Relaxed structures from a DFT study of Ru(EtCp)(dmpd) adsorbed on Ru(10-15) precovered with 1.2 (EtCp) per nm²

They can include metastable forms and reference structures, such as a clean host or a free molecule. Learned potentials proposed many of the starting structures, and made any amorphous part.

A slab (C28H38Ru101), relaxed in rev-vdW-DF2 with the first 50 atoms held:
167
Lattice="14.2115 0 0 -6.4626 11.9131 0 0 0 25" pbc="T T F"
Ru 7.378 0.919 6
Ru 6.086 3.301 6
Ru 4.793 5.684 6
Ru 3.501 8.067 6
Ru 2.208 10.449 6
Ru 0.273 0.148 6.134
Ru -1.02 2.53 6.134
Ru -2.312 4.913 6.134
Ru -3.605 7.296 6.134
Ru -4.897 9.678 6.134
Ru 4.793 1.058 6.803
Ru 3.501 3.441 6.803
Ru 2.208 5.824 6.803
Ru 0.916 8.206 6.803
Ru -0.377 10.589 6.803
Ru 11.899 0.287 6.937
Ru 10.607 2.67 6.937
Ru 9.314 5.053 6.937
Ru 8.022 7.435 6.937
Ru 6.729 9.818 6.937
Ru 2.208 1.198 7.607
Ru 0.916 3.581 7.607
Ru -0.377 5.963 7.607
Ru -1.669 8.346 7.607
Ru -2.962 10.729 7.607
Ru 9.314 0.427 7.741
Ru 8.022 2.81 7.741
Ru 6.729 5.192 7.741
Ru 5.437 7.575 7.741
Ru 4.144 9.957 7.741
Ru -0.377 1.338 8.411
Ru -1.669 3.72 8.411
Ru -2.962 6.103 8.411
Ru -4.254 8.485 8.411
Ru -5.547 10.868 8.411
Ru 6.729 0.567 8.544
Ru 5.437 2.949 8.544
Ru 4.144 5.332 8.544
Ru 2.852 7.714 8.544
Ru 1.559 10.097 8.544
Ru 11.25 1.477 9.214
Ru 9.957 3.86 9.214
Ru 8.665 6.242 9.214
Ru 7.372 8.625 9.214
Ru 6.08 11.008 9.214
Ru 4.144 0.706 9.348
Ru 2.852 3.089 9.348
Ru 1.559 5.471 9.348
Ru 0.267 7.854 9.348
Ru -1.026 10.237 9.348
Ru 8.668 1.62 9.997
Ru 7.378 4.004 10.004
Ru 6.087 6.384 10.009
Ru 4.793 8.765 10.018
Ru 3.5 11.15 10.008
Ru 1.573 0.854 10.127
Ru 0.269 3.236 10.127
Ru -1.022 5.61 10.138
Ru -2.305 7.994 10.13
Ru -3.598 10.386 10.118
Ru 6.084 1.762 10.79
Ru 4.785 4.146 10.795
Ru 3.496 6.52 10.764
Ru 2.2 8.9 10.798
Ru 0.904 11.293 10.786
Ru 13.181 0.991 10.938
Ru 10.586 5.752 10.947
Ru 9.314 8.145 10.935
Ru 11.873 3.36 10.954
Ru 8.013 10.511 10.956
Ru 3.472 1.897 11.647
Ru 2.178 4.271 11.625
Ru 0.874 6.643 11.617
Ru 10.58 1.108 11.726
Ru 9.278 3.506 11.71
Ru 7.998 5.884 11.711
Ru 6.724 8.269 11.701
Ru -0.395 9.018 11.658
Ru 5.438 10.646 11.686
Ru -1.693 11.417 11.653
Ru 0.901 2.023 12.335
Ru -1.708 6.778 12.343
Ru -2.948 9.189 12.309
Ru -4.299 11.582 12.331
Ru -0.465 4.371 12.397
Ru 2.781 10.788 12.443
Ru 7.945 1.256 12.456
Ru 6.673 3.632 12.469
Ru 5.412 5.984 12.462
Ru 4.133 8.42 12.531
Ru 9.961 7.008 13.144
Ru 8.719 9.355 13.146
Ru 7.441 11.76 13.091
Ru 5.481 1.439 13.227
Ru 12.576 2.149 13.198
Ru 4.207 3.793 13.229
Ru 11.236 4.572 13.156
Ru 2.858 6.184 13.236
Ru 0.287 10.984 13.226
Ru 1.594 8.621 13.316
H 1.401 4.933 14.118
H 4.447 11.798 14.078
C 10.954 0.97 14.245
H 9.966 1.419 14.378
H 9.501 3.128 14.421
C 4.598 7.663 14.713
C 4.247 9.054 14.65
C 10.102 3.956 14.84
H 5.62 7.281 14.777
H -1.902 9.546 14.806
H 4.982 9.852 14.764
H -0.394 6.886 14.851
H 6.626 11.383 14.934
C 0.775 4.963 15.026
H 1.699 2.224 15.127
Ru -1.209 4.06 15.104
H 9.407 4.765 15.088
C 8.775 7.254 15.067
C 8.08 8.542 15.093
C 2.839 9.2 15.114
C 11.998 1.379 15.16
H 8.255 6.308 15.216
C 3.442 6.892 15.16
H -3.195 11.671 15.211
C -4.033 7.51 15.294
C 2.358 7.863 15.342
H 7.014 8.656 15.274
C -0.172 5.979 15.415
C -3.865 8.941 15.409
C -5.148 9.558 15.36
H 2.731 11.325 15.449
H 0.334 10.575 15.467
H 3.603 3.753 15.591
H -3.286 6.791 15.631
C 12.936 0.309 15.676
C -2.575 9.642 15.689
H -5.343 10.584 15.662
H 3.556 6.016 15.805
H -0.3 0.716 15.977
C 10.984 3.644 15.978
C 0.814 3.944 16.045
H 1.485 7.639 15.953
C 2.45 10.392 15.964
C -2.728 11.118 16.045
C 11.846 2.507 16.074
C 1.728 2.757 16.096
H -1.746 11.578 16.231
C 3.179 3.134 16.41
C 0.986 10.473 16.366
H 3.81 2.238 16.502
H -2.051 9.094 16.496
H 6.031 11.694 16.546
C -0.714 5.6 16.676
H 1.356 2.052 16.861
H 0.643 9.571 16.898
H 3.072 10.351 16.883
H -3.348 11.255 16.945
H 0.798 11.349 17.004
H 12.243 2.315 17.079
C -0.116 4.357 17.053
H 10.399 5.377 17.174
H -1.459 6.152 17.244
H 3.261 3.721 17.339
C 10.604 4.303 17.289
H 9.67 3.839 17.656
H -0.339 3.794 17.958
H 11.369 4.171 18.068

A slab (C28H38Ru101), relaxed in rev-vdW-DF2 with the first 50 atoms held:
167
Lattice="14.2115 0 0 -6.4626 11.9131 0 0 0 25" pbc="T T F"
Ru 7.378 0.919 6
Ru 6.086 3.301 6
Ru 4.793 5.684 6
Ru 3.501 8.067 6
Ru 2.208 10.449 6
Ru 0.273 0.148 6.134
Ru -1.02 2.53 6.134
Ru -2.312 4.913 6.134
Ru -3.605 7.296 6.134
Ru -4.897 9.678 6.134
Ru 4.793 1.058 6.803
Ru 3.501 3.441 6.803
Ru 2.208 5.824 6.803
Ru 0.916 8.206 6.803
Ru -0.377 10.589 6.803
Ru 11.899 0.287 6.937
Ru 10.607 2.67 6.937
Ru 9.314 5.053 6.937
Ru 8.022 7.435 6.937
Ru 6.729 9.818 6.937
Ru 2.208 1.198 7.607
Ru 0.916 3.581 7.607
Ru -0.377 5.963 7.607
Ru -1.669 8.346 7.607
Ru -2.962 10.729 7.607
Ru 9.314 0.427 7.741
Ru 8.022 2.81 7.741
Ru 6.729 5.192 7.741
Ru 5.437 7.575 7.741
Ru 4.144 9.957 7.741
Ru -0.377 1.338 8.411
Ru -1.669 3.72 8.411
Ru -2.962 6.103 8.411
Ru -4.254 8.485 8.411
Ru -5.547 10.868 8.411
Ru 6.729 0.567 8.544
Ru 5.437 2.949 8.544
Ru 4.144 5.332 8.544
Ru 2.852 7.714 8.544
Ru 1.559 10.097 8.544
Ru 11.25 1.477 9.214
Ru 9.957 3.86 9.214
Ru 8.665 6.242 9.214
Ru 7.372 8.625 9.214
Ru 6.08 11.008 9.214
Ru 4.144 0.706 9.348
Ru 2.852 3.089 9.348
Ru 1.559 5.471 9.348
Ru 0.267 7.854 9.348
Ru -1.026 10.237 9.348
Ru 8.666 1.625 10.01
Ru 7.39 3.997 10.019
Ru 6.097 6.4 10.023
Ru 4.796 8.765 10.012
Ru 3.504 11.157 10.027
Ru 1.565 0.844 10.121
Ru 0.276 3.214 10.115
Ru -1.029 5.631 10.125
Ru -2.321 7.993 10.096
Ru -3.598 10.372 10.132
Ru 6.061 1.759 10.779
Ru 4.785 4.147 10.785
Ru 3.491 6.513 10.771
Ru 2.18 8.904 10.801
Ru 0.894 11.279 10.793
Ru 13.168 0.965 10.943
Ru 11.878 3.352 10.938
Ru 10.62 5.751 10.944
Ru 9.319 8.125 10.944
Ru 8.007 10.511 10.936
Ru 3.466 1.889 11.638
Ru 2.162 4.268 11.599
Ru 0.904 6.658 11.567
Ru -1.697 11.423 11.615
Ru 8.003 5.875 11.726
Ru -0.392 9.034 11.686
Ru 5.418 10.646 11.747
Ru 10.586 1.111 11.767
Ru 9.298 3.521 11.813
Ru 6.712 8.234 11.831
Ru 0.879 1.993 12.345
Ru -0.379 4.394 12.33
Ru -4.276 11.568 12.337
Ru -2.96 9.123 12.355
Ru 7.911 1.24 12.507
Ru 6.608 3.647 12.473
Ru 5.399 5.955 12.459
Ru -1.639 6.763 12.52
Ru 4.088 8.399 12.49
Ru 2.763 10.74 12.463
Ru 12.647 2.23 13.144
Ru 11.335 4.582 13.148
Ru 9.953 6.938 13.114
Ru 8.835 9.369 13.115
Ru 7.47 11.709 13.133
Ru 5.428 1.469 13.211
Ru 4.132 3.799 13.252
Ru 2.833 6.166 13.279
Ru 1.536 8.605 13.277
Ru 0.304 10.949 13.253
C 9.398 2.135 13.796
C 5.662 9.103 13.836
C 10.621 1.379 14.139
H 0.046 4.916 14.066
C 6.749 8.181 14.133
H 8.404 1.673 14.242
C -0.673 5.843 14.213
H 4.611 8.773 14.243
C 9.593 3.508 14.29
C 6.071 10.449 14.332
H 10.514 0.318 14.375
H 6.552 7.122 14.352
Ru -0.934 8.729 14.361
H 8.741 4.14 14.54
H -2.037 11.69 14.707
H 5.309 11.073 14.796
H -1.464 5.414 14.861
C 1.584 7.066 14.883
C 7.803 8.881 14.885
C 7.391 10.289 14.938
C 11.498 2.227 14.96
C 10.858 3.552 14.991
H 1.807 4.235 14.998
C 2.735 4.815 15.04
H 8.564 6.252 15.06
C 0.096 6.812 15.084
H -3.722 9.701 15.107
H 10.161 7.152 15.169
C -1.775 10.771 15.238
H 1.164 11.622 15.229
H 1.819 8.121 15.259
C 2.712 6.23 15.362
H 3.567 4.249 15.511
C -2.697 9.705 15.467
C 9.193 6.907 15.692
H 7.773 10.95 15.722
H -0.047 2.622 15.843
H 11.037 4.258 15.81
H 12.581 0.675 15.98
C -0.561 10.503 15.955
H 5.986 1.404 16.057
H 4.741 6.329 16.103
H 3.881 7.896 16.119
C 8.454 8.19 16.064
C 12.227 1.697 16.18
C 0.604 11.427 16.176
C 3.765 6.811 16.271
C -2.057 8.744 16.298
C -0.079 6.356 16.548
C -0.808 2.558 16.638
H 0.323 5.33 16.621
H 9.493 6.315 16.572
H 9.131 8.885 16.585
C -0.737 9.241 16.578
H -2.51 7.853 16.719
C 6.643 0.863 16.761
H 7.655 7.94 16.791
H 1.333 10.919 16.83
H 7.522 1.499 16.944
H -1.131 3.58 16.884
H -1.129 6.319 16.873
H 11.49 1.614 17.005
H 0 8.789 17.233
H 3.486 6.649 17.329
H 0.496 6.958 17.265
H -0.337 2.133 17.537
H 6.098 0.736 17.709

A slab (C28H38Ru101), relaxed in rev-vdW-DF2 with the first 50 atoms held:
167
Lattice="14.2115 0 0 -6.4626 11.9131 0 0 0 25" pbc="T T F"
Ru 7.378 0.919 6
Ru 6.086 3.301 6
Ru 4.793 5.684 6
Ru 3.501 8.067 6
Ru 2.208 10.449 6
Ru 0.273 0.148 6.134
Ru -1.02 2.53 6.134
Ru -2.312 4.913 6.134
Ru -3.605 7.296 6.134
Ru -4.897 9.678 6.134
Ru 4.793 1.058 6.803
Ru 3.501 3.441 6.803
Ru 2.208 5.824 6.803
Ru 0.916 8.206 6.803
Ru -0.377 10.589 6.803
Ru 11.899 0.287 6.937
Ru 10.607 2.67 6.937
Ru 9.314 5.053 6.937
Ru 8.022 7.435 6.937
Ru 6.729 9.818 6.937
Ru 2.208 1.198 7.607
Ru 0.916 3.581 7.607
Ru -0.377 5.963 7.607
Ru -1.669 8.346 7.607
Ru -2.962 10.729 7.607
Ru 9.314 0.427 7.741
Ru 8.022 2.81 7.741
Ru 6.729 5.192 7.741
Ru 5.437 7.575 7.741
Ru 4.144 9.957 7.741
Ru -0.377 1.338 8.411
Ru -1.669 3.72 8.411
Ru -2.962 6.103 8.411
Ru -4.254 8.485 8.411
Ru -5.547 10.868 8.411
Ru 6.729 0.567 8.544
Ru 5.437 2.949 8.544
Ru 4.144 5.332 8.544
Ru 2.852 7.714 8.544
Ru 1.559 10.097 8.544
Ru 11.25 1.477 9.214
Ru 9.957 3.86 9.214
Ru 8.665 6.242 9.214
Ru 7.372 8.625 9.214
Ru 6.08 11.008 9.214
Ru 4.144 0.706 9.348
Ru 2.852 3.089 9.348
Ru 1.559 5.471 9.348
Ru 0.267 7.854 9.348
Ru -1.026 10.237 9.348
Ru 8.669 1.619 9.998
Ru 7.38 4.004 10.003
Ru 6.091 6.384 10.011
Ru 4.795 8.766 10.016
Ru 3.501 11.151 10.01
Ru 1.573 0.853 10.127
Ru 0.273 3.236 10.127
Ru -1.018 5.612 10.14
Ru -2.303 7.993 10.13
Ru -3.598 10.386 10.117
Ru 6.083 1.762 10.787
Ru 4.784 4.142 10.795
Ru 3.493 6.521 10.78
Ru 2.205 8.902 10.768
Ru 0.898 11.291 10.783
Ru 13.179 0.988 10.94
Ru 10.589 5.748 10.948
Ru 9.313 8.14 10.938
Ru 11.875 3.356 10.957
Ru 8.011 10.508 10.955
Ru 3.47 1.899 11.648
Ru 2.186 4.286 11.638
Ru 0.897 6.639 11.633
Ru -0.405 9.024 11.646
Ru -1.694 11.418 11.647
Ru 10.576 1.103 11.729
Ru 9.28 3.506 11.711
Ru 8.003 5.882 11.712
Ru 6.719 8.266 11.706
Ru 5.436 10.646 11.691
Ru 0.902 2.022 12.333
Ru -1.699 6.775 12.341
Ru -2.949 9.19 12.306
Ru -4.299 11.582 12.328
Ru -0.459 4.369 12.394
Ru 2.768 10.781 12.447
Ru 7.946 1.241 12.458
Ru 6.673 3.627 12.465
Ru 5.415 5.984 12.456
Ru 4.103 8.402 12.493
Ru 9.989 7.011 13.146
Ru 8.742 9.355 13.142
Ru 7.443 11.754 13.093
Ru 5.483 1.435 13.225
Ru 12.569 2.134 13.205
Ru 4.206 3.788 13.232
Ru 11.242 4.563 13.158
Ru 0.276 10.996 13.225
Ru 2.915 6.207 13.334
Ru 1.544 8.587 13.272
H 1.395 4.925 14.044
H 4.54 11.75 14.138
C 11.007 0.92 14.316
H 10.005 1.339 14.431
H 9.556 3.067 14.424
C 4.384 8.7 14.662
H 5.319 9.258 14.747
C 10.124 3.916 14.844
H -0.357 6.896 14.823
H -1.734 9.534 14.768
H 6.296 6.606 14.888
C 3.087 9.327 14.924
C 0.78 4.953 14.963
H 6.687 11.387 14.98
H 1.745 2.228 15.069
Ru -1.197 4.061 15.096
H 9.403 4.708 15.076
C 4.269 7.298 15.07
C 8.926 7.257 15.106
C 8.238 8.551 15.122
H 2.959 10.397 15.1
C 12.045 1.37 15.206
H -2.981 11.671 15.242
H 8.416 6.317 15.311
C -3.878 7.511 15.297
H 7.18 8.667 15.34
C -4.976 9.566 15.341
C -0.139 5.983 15.379
C 2.915 7.061 15.441
C 2.172 8.321 15.373
C -3.696 8.938 15.395
H 5.184 5.404 15.53
H 3.6 3.819 15.56
C 5.43 6.477 15.564
H -3.124 6.786 15.603
H -5.16 10.598 15.634
C 13.017 0.325 15.711
C -2.392 9.619 15.665
H -0.213 0.746 15.968
C 1.761 2.758 16.04
C 11.009 3.638 15.987
C 0.839 3.938 15.989
H 1.267 8.52 15.951
C 11.886 2.513 16.099
H 2.606 6.217 16.059
C -2.51 11.09 16.055
H -1.514 11.523 16.229
H 3.86 2.276 16.419
C 3.205 3.157 16.361
H -1.861 9.047 16.45
H 6.149 11.725 16.607
C -0.654 5.613 16.654
H 1.397 2.048 16.802
C -0.061 4.365 17.019
C 5.802 6.861 17.006
H -3.11 11.22 16.97
H 12.292 2.344 17.105
H 10.419 5.393 17.145
H 6.022 7.935 17.1
H -1.379 6.174 17.238
H 3.278 3.717 17.308
C 10.628 4.322 17.285
H 6.69 6.302 17.34
H 9.697 3.862 17.666
H 4.971 6.629 17.689
H -0.265 3.809 17.933
H 11.396 4.212 18.064

A slab (C28H38Ru101), relaxed in rev-vdW-DF2 with the first 50 atoms held:
167
Lattice="14.2115 0 0 -6.4626 11.9131 0 0 0 25" pbc="T T F"
Ru 7.378 0.919 6
Ru 6.086 3.301 6
Ru 4.793 5.684 6
Ru 3.501 8.067 6
Ru 2.208 10.449 6
Ru 0.273 0.148 6.134
Ru -1.02 2.53 6.134
Ru -2.312 4.913 6.134
Ru -3.605 7.296 6.134
Ru -4.897 9.678 6.134
Ru 4.793 1.058 6.803
Ru 3.501 3.441 6.803
Ru 2.208 5.824 6.803
Ru 0.916 8.206 6.803
Ru -0.377 10.589 6.803
Ru 11.899 0.287 6.937
Ru 10.607 2.67 6.937
Ru 9.314 5.053 6.937
Ru 8.022 7.435 6.937
Ru 6.729 9.818 6.937
Ru 2.208 1.198 7.607
Ru 0.916 3.581 7.607
Ru -0.377 5.963 7.607
Ru -1.669 8.346 7.607
Ru -2.962 10.729 7.607
Ru 9.314 0.427 7.741
Ru 8.022 2.81 7.741
Ru 6.729 5.192 7.741
Ru 5.437 7.575 7.741
Ru 4.144 9.957 7.741
Ru -0.377 1.338 8.411
Ru -1.669 3.72 8.411
Ru -2.962 6.103 8.411
Ru -4.254 8.485 8.411
Ru -5.547 10.868 8.411
Ru 6.729 0.567 8.544
Ru 5.437 2.949 8.544
Ru 4.144 5.332 8.544
Ru 2.852 7.714 8.544
Ru 1.559 10.097 8.544
Ru 11.25 1.477 9.214
Ru 9.957 3.86 9.214
Ru 8.665 6.242 9.214
Ru 7.372 8.625 9.214
Ru 6.08 11.008 9.214
Ru 4.144 0.706 9.348
Ru 2.852 3.089 9.348
Ru 1.559 5.471 9.348
Ru 0.267 7.854 9.348
Ru -1.026 10.237 9.348
Ru 8.674 1.625 10.014
Ru 7.39 4.008 10.033
Ru 6.091 6.388 10.024
Ru 4.81 8.76 10.026
Ru 3.497 11.167 10.034
Ru 1.567 0.848 10.114
Ru 0.278 3.216 10.115
Ru -1.028 5.629 10.121
Ru -2.323 7.99 10.097
Ru -3.61 10.375 10.115
Ru 6.061 1.76 10.788
Ru 4.777 4.137 10.787
Ru 3.484 6.524 10.772
Ru 2.204 8.908 10.788
Ru 0.892 11.279 10.792
Ru 13.17 0.973 10.939
Ru 11.879 3.361 10.934
Ru 10.6 5.746 10.946
Ru 9.303 8.118 10.936
Ru 8 10.489 10.936
Ru 3.474 1.888 11.639
Ru 2.173 4.264 11.594
Ru 0.914 6.654 11.566
Ru -0.374 9.045 11.61
Ru -1.715 11.42 11.586
Ru 5.405 10.636 11.728
Ru 10.588 1.101 11.816
Ru 9.303 3.509 11.787
Ru 7.997 5.879 11.79
Ru 6.695 8.271 11.821
Ru 0.888 1.987 12.339
Ru -0.375 4.411 12.325
Ru -4.301 11.553 12.329
Ru -2.949 9.157 12.352
Ru 7.935 1.246 12.481
Ru 6.61 3.592 12.475
Ru 5.334 5.999 12.511
Ru -1.623 6.751 12.494
Ru 4.084 8.427 12.457
Ru 2.792 10.698 12.479
Ru 12.698 2.228 13.129
Ru 10.096 7.05 13.146
Ru 8.811 9.383 13.131
Ru 7.447 11.727 13.093
Ru 4.134 3.789 13.25
Ru 11.337 4.556 13.157
Ru 5.41 1.407 13.251
Ru 2.8 6.171 13.305
Ru 1.537 8.581 13.255
Ru 0.248 10.901 13.319
C 9.579 1.87 13.781
C 6.768 7.067 13.826
H 0.033 4.982 14.096
C 7.955 6.224 14.098
C 10.804 1.178 14.209
H 8.614 1.361 14.202
C 9.713 3.286 14.214
Ru -0.964 8.723 14.175
C -0.728 5.853 14.25
H 5.772 6.642 14.256
H 10.83 0.102 14.403
H 7.771 5.191 14.398
C 7.067 8.409 14.367
H 8.823 3.809 14.559
H 6.272 9.117 14.605
H -1.513 5.391 14.881
C 8.914 7.027 14.872
C 1.476 7.103 14.938
H -3.071 10.742 14.868
C -0.991 11.647 14.936
C 11.636 2.094 14.983
C 10.962 3.398 14.955
H 1.719 4.244 14.973
C 8.348 8.377 15.042
C 2.635 4.833 15.073
C -0.034 6.904 15.089
C -2.023 10.583 15.121
H 5.144 0.799 15.177
H 1.742 8.133 15.315
C 2.586 6.24 15.399
C 0.242 11.113 15.538
H -5.997 11.188 15.53
H 3.458 4.269 15.553
H 7.152 2.005 15.682
H 0.158 2.481 15.719
H 9.512 6.574 15.676
H 2.277 11.873 15.659
H 11.074 4.109 15.783
H 12.753 0.591 16
H 3.858 7.891 16.004
C -1.536 9.605 16.047
C -0.123 9.799 16.08
C 12.427 1.626 16.184
H 4.588 6.275 16.229
C 1.342 11.897 16.24
C 3.648 6.846 16.285
C 8.716 9.198 16.259
H -4.404 9.354 16.265
C 8 10.535 16.4
C -0.577 2.493 16.54
H 6.91 10.399 16.467
C 7.431 1.43 16.58
C -0.393 6.682 16.566
H -0.872 3.539 16.716
H -1.484 6.648 16.716
H -2.12 8.92 16.66
H 0.565 9.248 16.717
H 0.022 5.71 16.894
H 11.735 1.585 17.05
H 8.279 1.945 17.059
H 0.021 7.445 17.239
H 8.494 8.58 17.152
H 1.577 11.368 17.182
H 6.575 1.463 17.271
H 3.314 6.837 17.34
H -5.881 11.069 17.303
H -0.087 2.125 17.454

A slab (C28H38Ru101), relaxed in rev-vdW-DF2 with the first 50 atoms held:
167
Lattice="14.2115 0 0 -6.4626 11.9131 0 0 0 25" pbc="T T F"
Ru 7.378 0.919 6
Ru 6.086 3.301 6
Ru 4.793 5.684 6
Ru 3.501 8.067 6
Ru 2.208 10.449 6
Ru 0.273 0.148 6.134
Ru -1.02 2.53 6.134
Ru -2.312 4.913 6.134
Ru -3.605 7.296 6.134
Ru -4.897 9.678 6.134
Ru 4.793 1.058 6.803
Ru 3.501 3.441 6.803
Ru 2.208 5.824 6.803
Ru 0.916 8.206 6.803
Ru -0.377 10.589 6.803
Ru 11.899 0.287 6.937
Ru 10.607 2.67 6.937
Ru 9.314 5.053 6.937
Ru 8.022 7.435 6.937
Ru 6.729 9.818 6.937
Ru 2.208 1.198 7.607
Ru 0.916 3.581 7.607
Ru -0.377 5.963 7.607
Ru -1.669 8.346 7.607
Ru -2.962 10.729 7.607
Ru 9.314 0.427 7.741
Ru 8.022 2.81 7.741
Ru 6.729 5.192 7.741
Ru 5.437 7.575 7.741
Ru 4.144 9.957 7.741
Ru -0.377 1.338 8.411
Ru -1.669 3.72 8.411
Ru -2.962 6.103 8.411
Ru -4.254 8.485 8.411
Ru -5.547 10.868 8.411
Ru 6.729 0.567 8.544
Ru 5.437 2.949 8.544
Ru 4.144 5.332 8.544
Ru 2.852 7.714 8.544
Ru 1.559 10.097 8.544
Ru 11.25 1.477 9.214
Ru 9.957 3.86 9.214
Ru 8.665 6.242 9.214
Ru 7.372 8.625 9.214
Ru 6.08 11.008 9.214
Ru 4.144 0.706 9.348
Ru 2.852 3.089 9.348
Ru 1.559 5.471 9.348
Ru 0.267 7.854 9.348
Ru -1.026 10.237 9.348
Ru 8.698 1.619 10.024
Ru 7.382 3.998 10.002
Ru 6.084 6.38 10.017
Ru 4.79 8.78 10.028
Ru 3.506 11.16 10.014
Ru 1.562 0.844 10.102
Ru 0.272 3.232 10.118
Ru -1.021 5.617 10.113
Ru -2.312 7.999 10.12
Ru -3.601 10.376 10.121
Ru 6.081 1.765 10.782
Ru 4.789 4.14 10.778
Ru 3.482 6.507 10.818
Ru 2.194 8.882 10.777
Ru 0.9 11.289 10.79
Ru 13.176 0.981 10.95
Ru 10.606 5.747 10.945
Ru 9.309 8.123 10.923
Ru 7.989 10.528 10.942
Ru 11.874 3.363 10.98
Ru 3.48 1.873 11.627
Ru 2.179 4.274 11.609
Ru 0.899 6.644 11.635
Ru -0.411 9.031 11.634
Ru -1.692 11.414 11.636
Ru 9.301 3.539 11.709
Ru 7.999 5.873 11.699
Ru 6.682 8.239 11.723
Ru 10.575 1.129 11.842
Ru 5.438 10.651 11.77
Ru 0.906 2.043 12.327
Ru -0.415 4.412 12.332
Ru -1.667 6.789 12.318
Ru -2.996 9.202 12.354
Ru -4.272 11.523 12.363
Ru 7.931 1.257 12.47
Ru 6.666 3.632 12.465
Ru 5.415 6.015 12.464
Ru 4.091 8.35 12.463
Ru 2.745 10.715 12.512
Ru 12.702 2.241 13.136
Ru 9.989 7 13.144
Ru 8.72 9.316 13.098
Ru 5.483 1.44 13.212
Ru 4.201 3.719 13.226
Ru 11.338 4.656 13.178
Ru 1.551 8.572 13.218
Ru 0.266 10.945 13.223
Ru 7.522 11.814 13.192
Ru 2.902 6.196 13.465
C 4.233 11.594 13.809
C 5.52 10.961 14.171
C 10.724 1.081 14.267
H 3.301 11.013 14.252
H 8.581 1.149 14.425
H 5.569 9.894 14.39
H 9.361 2.752 14.515
H 3.768 1.074 14.661
C 9.473 1.709 14.834
C 12.752 0.017 14.936
C 12.024 1.291 14.916
H 0.893 4.515 14.883
H 6.924 6.514 14.878
Ru -4.594 10.754 14.937
H 8.154 5.265 15.021
H -1.074 10.563 15.029
C 3.135 4.584 15.103
C 1.786 5.104 15.091
C 8.884 7.343 15.076
C 8.323 8.724 15.085
H 3.393 3.505 15.224
H -1.252 7.352 15.224
H 7.234 8.762 15.242
C 10.845 4.717 15.293
C -3.91 7.24 15.283
C 3.215 0.491 15.406
H 9.803 4.434 15.44
C -3.033 6.107 15.352
C 7.873 6.262 15.38
C 1.841 6.488 15.444
H 1.28 1.645 15.505
C 4.001 5.684 15.458
H -3.405 8.201 15.456
H 4.471 8.562 15.5
H -0.931 5.629 15.566
H 5.073 5.607 15.624
H 0.98 7.135 15.602
H 2.096 9.448 15.635
H 12.132 2.005 15.739
C 3.214 6.85 15.677
H 11.56 4.05 15.787
C -1.619 6.46 15.76
H 6.91 11.629 15.783
C 1.894 0.821 15.866
H 8.782 9.322 15.945
C -1.394 10.673 16.093
C -2.768 11.255 16.129
C 3.746 8.144 16.22
H 6.114 0.646 16.394
C 9.35 1.596 16.359
H 7.692 6.213 16.473
C 2.675 9.178 16.541
H -1.408 9.653 16.513
H 9.448 0.55 16.692
H 8.367 1.968 16.686
H -1.603 6.682 16.844
H 0.62 11.123 16.797
C -0.39 11.555 16.846
H 10.123 2.189 16.868
H 3.13 10.103 16.926
C -4.928 11.775 16.864
C -3.82 10.868 17.016
H 4.327 7.914 17.133
H 1.965 8.805 17.297
H -5.858 11.746 17.428
H -3.78 10.017 17.695
H -0.673 11.663 17.904
